amorphous InGaZnO4, O atom (bonded to 2 In, 1 Ga and 1 Zn; 3.74 Å from the defect) at an O vacancy (charge +2; the missing O was bonded to 1 In, 1 Ga and 2 Zn; nearest metals Ga at 2.0 Å, Zn at 2.1 Å, Zn at 2.2 Å, In at 2.4 Å and Ga at 3.5 Å)
functional: DFT-r2SCAN
remark: not checked against measurements; a learned potential made the glass; without the cell's charged background, about 0.2 eV higher per unit of positive charge; with the core hole its sign may differ
initial-state O 1s binding-energy shift (relative to its element's mean in the defect-free film): 0.42 eV
initial-state O 1s binding-energy shift (relative to the same atom without the defect): 0.41 eV